## amorphous ternary oxide containing indium and zinc in a mole ratio of 1 to 5, Zn atom (bonded to 5 O; 3.38 Å from the defect) at an O vacancy (charge 0; the missing O was bonded to 2 In and 2 Zn; nearest metals In at 1.5 Å, Zn at 2.0 Å, In at 2.5 Å, Zn at 2.5 Å and Zn at 3.3 Å)
r2SCAN meta-GGA results
remark: not checked against measurements; a learned potential made the glass; includes a lasting rearrangement of the glass; with the core hole its sign may differ
Zn 1s XPS binding energy shift (initial-state approximation) referenced to the mean of all Zn sites in the defect-free film: -0.55 eV
initial-state Zn 1s core-level shift (CLS) from the same atom's binding energy in the pristine structure: -0.01 eV

## amorphous ternary oxide containing gallium and zinc in a mole ratio of 1 to 2, Zn atom (bonded to 4 O; 2.51 Å from the defect) at interstitial H (charge +1; as a hydroxyl; nearest metals Ga at 2.4 Å, Zn at 2.5 Å, Zn at 2.6 Å, Zn at 2.8 Å and Ga at 2.9 Å)
r2SCAN meta-GGA results
remark: not checked against measurements; a learned potential made the glass; includes a lasting rearrangement of the glass; without the cell's charged background, about 0.2 eV higher per unit of positive charge; with the core hole its sign may differ
Zn 1s XPS binding energy shift (initial-state approximation) referenced to the mean of all Zn sites in the defect-free film: 0.07 eV
initial-state Zn 1s core-level shift (CLS) from the same atom's binding energy in the pristine structure: 0.01 eV

## amorphous In-Zn oxide (In:Zn = 1:3), Zn atom (bonded to 4 O; 3.63 Å from the defect) at an O vacancy (charge +2; the missing O was bonded to 1 In and 2 Zn; nearest metals Zn at 2.2 Å, In at 2.2 Å, Zn at 2.2 Å, Zn at 2.5 Å and Zn at 2.8 Å)
r2SCAN meta-GGA results
remark: not checked against measurements; a learned potential made the glass; without the cell's charged background, about 0.2 eV higher per unit of positive charge; with the core hole its sign may differ
Zn 1s XPS binding energy shift (initial-state approximation) referenced to the mean of all Zn sites in the defect-free film: -0.34 eV
initial-state Zn 1s core-level shift (CLS) from the same atom's binding energy in the pristine structure: -0.10 eV

## amorphous ternary oxide containing indium and zinc in a mole ratio of 1 to 1, Zn atom (bonded to 4 O; 3.62 Å from the defect) at an O vacancy holding two H (charge +2; as one H on metal and a hydroxyl; the missing O was bonded to 3 In and 1 Zn; nearest metals Zn at 1.8 Å, In at 2.2 Å, In at 2.3 Å, In at 2.8 Å and In at 3.0 Å)
r2SCAN meta-GGA results
remark: not checked against measurements; a learned potential made the glass; without the cell's charged background, about 0.2 eV higher per unit of positive charge; with the core hole its sign may differ
Zn 1s XPS binding energy shift (initial-state approximation) referenced to the mean of all Zn sites in the defect-free film: 0.38 eV
initial-state Zn 1s core-level shift (CLS) from the same atom's binding energy in the pristine structure: 0.07 eV

## amorphous 5:1:6 indium-gallium-zinc oxide, Zn atom (bonded to 5 O; to 4 O without the defect; 3.99 Å from the defect) at an O vacancy holding one H (charge +1; as H on metal; the missing O was bonded to 2 In and 1 Ga; nearest metals Ga at 1.8 Å, In at 2.5 Å, In at 2.5 Å, Zn at 3.2 Å and In at 3.6 Å)
r2SCAN meta-GGA results
remark: not checked against measurements; a learned potential made the glass; without the cell's charged background, about 0.2 eV higher per unit of positive charge; with the core hole its sign may differ
Zn 1s XPS binding energy shift (initial-state approximation) referenced to the mean of all Zn sites in the defect-free film: 0.01 eV
initial-state Zn 1s core-level shift (CLS) from the same atom's binding energy in the pristine structure: 0.03 eV

## amorphous 1:1:2 indium-gallium-zinc oxide, Zn atom (bonded to 3 O and 1 H; to 4 O without the defect; 1.88 Å from the defect) at an O vacancy with one H 3.4 Å away (charge -1; as H on metal; the missing O was bonded to 1 Ga and 3 Zn; the metals nearest to the vacant site are Zn at 1.5 Å, Ga at 1.6 Å, Zn at 2.8 Å, Zn at 3.3 Å and Zn at 3.4 Å)
r2SCAN meta-GGA results
remark: not checked against measurements; a learned potential made the glass; metals trap two of the electrons, and in HSE06 such forms are almost never as stable as charge +1; without the cell's charged background, about 0.2 eV higher per unit of positive charge; with the core hole its sign may differ
Zn 1s XPS binding energy shift (initial-state approximation) referenced to the mean of all Zn sites in the defect-free film: 0.63 eV
initial-state Zn 1s core-level shift (CLS) from the same atom's binding energy in the pristine structure: 0.78 eV

## amorphous In-Ga-Zn oxide (In:Ga:Zn = 2:1:3), Zn atom (bonded to 4 O; 3.63 Å from the defect) at interstitial H (charge -1; as H on metal; nearest metals Zn at 1.7 Å, Zn at 1.7 Å, Zn at 2.5 Å, Zn at 2.7 Å and In at 3.0 Å)
r2SCAN meta-GGA results
remark: not checked against measurements; a learned potential made the glass; usually not the lowest form at this charge; includes a lasting rearrangement of the glass; without the cell's charged background, about 0.2 eV higher per unit of positive charge; with the core hole its sign may differ
Zn 1s XPS binding energy shift (initial-state approximation) referenced to the mean of all Zn sites in the defect-free film: -0.20 eV
initial-state Zn 1s core-level shift (CLS) from the same atom's binding energy in the pristine structure: 0.23 eV

## amorphous ternary oxide containing gallium and zinc in a mole ratio of 1 to 1, Zn atom (bonded to 4 O; 3.33 Å from the defect) at an O vacancy (charge 0; the missing O was bonded to 1 Ga and 2 Zn; nearest metals Ga at 1.5 Å, Zn at 1.8 Å, Zn at 2.1 Å, Ga at 2.8 Å and Ga at 3.3 Å)
r2SCAN meta-GGA results
remark: not checked against measurements; a learned potential made the glass; with the core hole its sign may differ
Zn 1s XPS binding energy shift (initial-state approximation) referenced to the mean of all Zn sites in the defect-free film: 0.33 eV
initial-state Zn 1s core-level shift (CLS) from the same atom's binding energy in the pristine structure: -0.08 eV

## amorphous Ga-Zn oxide (Ga:Zn = 5:1), Zn atom (bonded to 4 O; 3.67 Å from the defect) at interstitial H (charge -1; as H on metal; nearest metals Ga at 1.7 Å, Ga at 1.8 Å, Ga at 2.8 Å, Ga at 3.0 Å and Ga at 3.6 Å)
r2SCAN meta-GGA results
remark: not checked against measurements; a learned potential made the glass; usually not the lowest form at this charge; includes a lasting rearrangement of the glass; without the cell's charged background, about 0.2 eV higher per unit of positive charge; with the core hole its sign may differ
Zn 1s XPS binding energy shift (initial-state approximation) referenced to the mean of all Zn sites in the defect-free film: 0.05 eV
initial-state Zn 1s core-level shift (CLS) from the same atom's binding energy in the pristine structure: -0.10 eV

## amorphous In-Zn oxide (In:Zn = 1:2), Zn atom (bonded to 4 O; 3.91 Å from the defect) at interstitial H (charge -1; as H on metal; nearest metals Zn at 1.9 Å, In at 1.9 Å, Zn at 1.9 Å, Zn at 3.2 Å and Zn at 3.2 Å)
r2SCAN meta-GGA results
remark: not checked against measurements; a learned potential made the glass; usually not the lowest form at this charge; includes a lasting rearrangement of the glass; without the cell's charged background, about 0.2 eV higher per unit of positive charge; with the core hole its sign may differ
Zn 1s XPS binding energy shift (initial-state approximation) referenced to the mean of all Zn sites in the defect-free film: -0.16 eV
initial-state Zn 1s core-level shift (CLS) from the same atom's binding energy in the pristine structure: -0.14 eV

## amorphous ternary oxide containing gallium and zinc in a mole ratio of 1 to 5, Zn atom (bonded to 4 O; 3.03 Å from the defect) at interstitial H (charge +1; as a hydroxyl; nearest metals Zn at 2.5 Å, Zn at 2.5 Å, Zn at 2.6 Å, Zn at 2.8 Å and Zn at 2.9 Å)
r2SCAN meta-GGA results
remark: not checked against measurements; a learned potential made the glass; includes a lasting rearrangement of the glass; without the cell's charged background, about 0.2 eV higher per unit of positive charge; with the core hole its sign may differ
Zn 1s XPS binding energy shift (initial-state approximation) referenced to the mean of all Zn sites in the defect-free film: -0.21 eV
initial-state Zn 1s core-level shift (CLS) from the same atom's binding energy in the pristine structure: -0.23 eV

## amorphous In-Ga-Zn oxide (In:Ga:Zn = 3:2:1), Zn atom (bonded to 5 O; 3.73 Å from the defect) at an O vacancy (charge 0; the missing O was bonded to 2 In, 1 Ga and 1 Zn; nearest metals Ga at 1.5 Å, In at 2.1 Å, In at 2.6 Å, Zn at 2.9 Å and Zn at 3.0 Å)
r2SCAN meta-GGA results
remark: not checked against measurements; a learned potential made the glass; with the core hole its sign may differ
Zn 1s XPS binding energy shift (initial-state approximation) referenced to the mean of all Zn sites in the defect-free film: -0.03 eV
initial-state Zn 1s core-level shift (CLS) from the same atom's binding energy in the pristine structure: 0.01 eV